First-principles data

Calculations on chalcopyrite AISe (I-42d, No. 122) with HSE06 hybrid DFT yield a theoretical direct band gap of 0.995 eV. When AgInSe2 (I-42d) is measured, the band gap is 1.18 eV.